## ScAlN2 (space group P4/mmm), (110) surface, 8.6 Å film
GGA-PBEsol results
surface energy γ: 1.17 J/m^2

## orthorhombic WGeSi(001) surface (space group Cmcm), 11.6 Å thick film
PET-MAD-S 1.6 (machine-learned potential) results
surface energy γ: 1.69 J/m^2

## tetragonal NbTiO$_{4}$(100) surface (space group I$\bar{4}$m2), 5.9 Å thick film
GGA-PBE results
surface energy γ: 0.64 J/m^2

## monoclinic ordered In$_{0.6}$Al$_{0.2}$Ga$_{0.2}$P(010) surface (space group Cm), 6.0 Å thick film
AM05 results
remark: doubtful: it includes the strain energy of another functional's geometry
surface energy γ: 0.76 J/m^2

## bcc iron(001) surface (space group Im$\bar{3}$m), 21.2 Å thick film
MEAM (force field) results
surface energy γ: 2.51 J/m^2
expt.: Fe (δ, Im-3m): mean surface energy 1.91 J/m² (at melting point, in argon, zero creep)

## tetragonal Al$_{2}$FeMn(110) surface (space group P4/mmm), 4.0 Å thick film
MACE-MPA-0 (machine-learned potential) results
surface energy γ: 1.68 J/m^2

## ZrCuSiP (space group P4/nmm), (100) surface, 7.1 Å film
GGA-PBE results
remark: doubtful: it includes the strain energy of another functional's geometry
surface energy γ: 1.76 J/m^2

## tetragonal MoTiC(100) surface (space group I$\bar{4}$m2), 8.5 Å thick film
GGA-PBEsol results
surface energy γ: 2.39 J/m^2

## WC-type niobium nitride(11$\bar{2}$0) surface (space group P$\bar{6}$m2), 13.3 Å thick film
r²SCAN results
surface energy γ: 3.19 J/m^2

## orthorhombic magnesium germanium nitride(100) surface (space group Pna2$_{1}$), 11.0 Å thick film
AM05 results
remark: doubtful: it includes the strain energy of another functional's geometry
surface energy γ: 1.75 J/m^2

## monoclinic PdCo(001) surface (space group C2/m), 4.4 Å thick film
BLYP results
remark: doubtful: it includes the strain energy of another functional's geometry
surface energy γ: 1.23 J/m^2

## orthorhombic ordered Zr$_{0.25}$Ti$_{1.75}$N(010) surface (space group Amm2), 10.5 Å thick film
r²SCAN results
surface energy γ: 2.44 J/m^2